Simulation summary

When the process HCl + Ge(OH)(SiH$_3$)$_3$ → H$_2$O + GeCl(SiH$_3$)$_3$ in the aqueous phase (solutes in molecular (undissociated) form, 1 M in pure water, implicit solvation only) is calculated with ωB97M-V/C-PCM//B3LYP-D4 (remark: checked against only a few measurements), the free energy of reaction ΔG$_r$ (T = 25 °C) is -59.2 kJ/mol.